Computed values

Cu₂CaGeS₂Te₂ (space group Fmm2) by optB88-vdW => theoretical E_gap 1.02 eV